compound & space group & method & result \\
\hline
triclinic C18H9Cl3N6O3 & P-1, #2 & r2SCAN+rVV10 & mean Bader atomic volume of carbon 8.9 Å3; mean Bader atomic volume of hydrogen 6.2 Å3; mean Bader atomic volume of oxygen 14.2 Å3; mean Bader atomic volume of nitrogen 15.9 Å3; mean Bader atomic volume of chlorine 30.7 Å3 \\
cubic ErTl & Pm-3m, #221 & DFT (r2SCAN) & Re(ε) at 633 nm -5.2; imaginary permittivity ε″ at 633 nm 26 \\